First-principles data

gaseous GaI3 by RPBE//r²SCAN+rVV10 (remark: only r2SCAN+rVV10 has a lab check's verdict) -> dimerisation energy per dimer, negative if bound -0.27 eV
gaseous In(NMe2)3 by HSE06-D3(BJ)//r²SCAN+rVV10 (remark: only r2SCAN+rVV10 has a lab check's verdict) -> dimerisation energy per dimer, negative if bound -2.04 eV
gaseous AlF2Cl by ωB97M-V//r²SCAN+rVV10 (remark: only r2SCAN+rVV10 has a lab check's verdict) -> dimerisation energy per dimer, negative if bound -2.08 eV